DFT results

When Mg₃₁ZnO₃₂ in #221 (temp. 600 K) is calculated with r2SCAN, the lattice thermal conductivity (kL) is 17 W/(m K), the κL (isotopically pure) is 17 W/(m K), the phonon thermal conductivity κph in grains of size 100 nm is 10 W/(m K), the lattice thermal diffusivity αL is 4.0 mm²/s, the ρc_v is 4.11 MJ/(m³ K) and the heat-capacity-weighted anharmonic linewidth (% of frequency) is 2.2.
We ran r2SCAN on Ce₃MgAlS₇ in #173 (temp. 600 K) and found that its κL along a is 0.91 W/(m K), its lattice thermal conductivity along the b axis is 0.91 W/(m K) and its κL along c is 1.4 W/(m K).